First-principles data

| Crystal | Space group | Case | Functional | Remark | Result |
|---|---|---|---|---|---|
| CdZn2STeSe | Cm | - | rVV10 | - | m$_e$* 0.07 m0 |
| Sc$_3$Zn$_4$Al$_2$ | #12 | - | BEEF-vdW | doubtful: it includes the strain energy of another functional's geometry | formation enthalpy -0.40 eV per atom |
| K2NiF4-type K$_2$ZnF$_4$ | - | (100)-oriented surface, thickness t = 10.2 Å | HSE06 hybrid DFT | - | calculated E$_g$ 6.14 eV |
| BaLaTe$_2$ | #166 | (11$\bar{2}$0)-oriented surface, thickness t = 7.0 Å | r2SCAN+rVV10 | - | vacuum work function 2.58 eV |
| γ-TeO$_2$ | - | phosphorus substitutional on oxygen (P$_\text{O}$) (next to 1 Te), 1 out of 16 | DFT (PBEsol) | - | ΔE$_{sub}$ 4.21 eV |
| MoPd12 | Im-3 | - | r2SCAN meta-GGA | - | a 7.382 Å; mass per unit volume 11.34 g/cm3; average nearest-neighbour interatomic distance 2.644 Å; smallest interatomic separation 2.644 Å |
| LaPd$_2$Sn$_2$ | #12 | (010)-oriented surface, thickness t = 6.8 Å | HSE06 hybrid DFT | doubtful: it includes the strain energy of another functional's geometry | γ$_{surf}$ 1.16 J m-2 |
| Zr$_2$CrIr$_2$CuAl$_2$ | #115 | neutral iridium vacancy (V$_\text{Ir}$) (site 2 of 2), supercell size: 32 atoms, reference: pure elements | r2SCAN+rVV10 | doubtful: it includes the strain energy of another functional's geometry | formation enthalpy 2.85 eV |
| SnGe$_{13}$ | #44 | neutral germanium vacancy (V$_\text{Ge}$) (site 1 of 7), 28 atoms per supercell | r2SCAN meta-GGA | - | electronic density of states near the Fermi level (within about 0.4 eV) 0.146 states/eV per atom |
| Bi2Pd | Fm-3m | (110) surface, 11.9 Å film | DFT-LDA | - | electronic density of states near the Fermi level (within about 0.2 eV) 0.394 states/eV per atom |
| Sc3Ti3FeSb2 | P-62m | - | TPSS | - | net magnetization 0.30 μB per atom |
| Co | Fm-3m | Pb substituting for Co, 1 in 27 | DFT (PBEsol) | doubtful | net magnetic moment of the simulation cell (spin only) 40.56 μ_B |